gas-phase dissociative electron attachment e⁻ + CrO2Me2 → Cr(O)Me2⁻ + O
functional: ωB97M-V//ωB97X-D3(BJ)
remark: not checked against measurements; unsure, as CCSD(T) disagrees; the double hybrid and the other functionals disagree
0 K thermochemical limit for the reaction: 2.92 eV

clean (110) facet of W, reaction Hf(NMe2)4 → C8H23HfN4* + H* (by C-H scission; Hf(NMe2)4 = tetrakis(dimethylamido)hafnium) at a full inhibitor layer of chlorotrimethylsilane (bound by SiMe3Cl → SiC3H9* + Cl*; 2.0 per nm²), 1.48 nm² cell, gas at 10 Pa
functional: transition-state theory on r2SCAN+rVV10
remark: not checked against measurements; a product has no bond to the surface, and might desorb; assumes that the H is carried off; the inhibitors move aside, over an unknown barrier; with estimated vibrations
log10 of the net turnover frequency in s⁻¹ at 150 °C, neglecting competing reactions: -5.2
log10 of the net turnover frequency in s⁻¹ at 250 °C, neglecting competing reactions: -5.5
log10 of the net turnover frequency in s⁻¹ at 350 °C, neglecting competing reactions: -5.7